Crystal; Space group; Case; Theory; Remark; Surface energy [J/m²]
(110) cubic FeCoAl2 surface; Fm-3m, No. 225; 8.0 Å film; DFT (r2SCAN); doubtful: it includes the strain energy of another functional's geometry; 2.21